According to PBE0, Ba5(BO3)3Cl (space group C2221) has a magnetization M of 0.00 μB per atom.
At the HSE06+D3 level, Cd2TeSe (space group P-4m2) shows a magnetization M of 0.00 μB per atom.
According to r²SCAN, molybdenum boron carbide (space group Cmcm) has a magnetization M of 0.00 μB per atom.
According to r²SCAN, Mn2Ir4GaGe (space group R-3m) has a magnetization M of 1.14 μB per atom.
At the r²SCAN level, K2PdAs2 (space group Cmcm) shows a magnetization M of 0.00 μB per atom.
According to r²SCAN, Sm3GaO6 (space group Cmc21) (remark: 4f moments left out) has a magnetization M of 0.00 μB per atom.
According to r²SCAN, CrMn3P4 (space group Pm) has a magnetization M of 0.00 μB per atom.
At the r²SCAN level, Nb2Be17 (space group R-3m) shows a magnetization M of 0.00 μB per atom.
At the r²SCAN level, Ti6PdGe (space group Pm-3) (remark: the magnetic order is undecided) shows a magnetization M of 0.07 μB per atom.
According to r²SCAN, β-lithium orthophosphate has a magnetization M of 0.00 μB per atom.
According to r²SCAN, Co2Sn13 (space group P-1) has a magnetization M of 0.00 μB per atom.
At the r2SCAN+rVV10 level, Cd2SbAs2Cl (space group C2/c) shows a magnetization M of 0.00 μB per atom.
According to r2SCAN+rVV10, C6H3N2SBr (space group P-1) has a magnetization M of 0.00 μB per atom.
At the HSE level, rhombohedral diindium trioxide shows a magnetization M of 0.00 μB per atom.
According to r²SCAN, PbVF6 (space group P-1) (remark: the magnetic order is undecided) has a magnetization M of 0.12 μB per atom.
According to r²SCAN, ScFe4Si2 (space group Pnnm) has a magnetization M of 0.00 μB per atom.
At the GGA-PBEsol level, V2RuPt (space group Cmmm) shows a magnetization M of 0.00 μB per atom.
According to r²SCAN, rock salt gallium monophosphide (space group Fm-3m) has a magnetization M of 0.00 μB per atom.
According to r²SCAN, wurtzite-derived magnesium germanium nitride has a magnetization M of 0.00 μB per atom.
At the r2SCAN+U level, ferberite (FeWO4) (space group P2/c) shows a magnetization M of 0.00 μB per atom.
At the r2SCANh level, SrCa3O4 (space group Cmmm) shows a magnetization M of 0.00 μB per atom.
At the r2SCAN+U level, 4H-SrMnO3 (space group P63/mmc) shows a magnetization M of 0.00 μB per atom.
According to r²SCAN, Ti4As3 (space group I-43d) has a magnetization M of 0.00 μB per atom.
At the r2SCAN+U level, PbMn2O6 (space group P-31m) shows a magnetization M of 0.00 μB per atom.